Simulation summary

At the DFT (r2SCAN) level, Ge1 Ir1 Mn3 in P2_13, #198 shows a spontaneous magnetization of 0.56 T and a degree of spin polarisation at the Fermi energy of -15 %. At the r2SCAN+U level, BaV2SbO8 in P-3 shows a spontaneous magnetization of 0.054 T and a degree of spin polarisation at the Fermi energy of -51 %.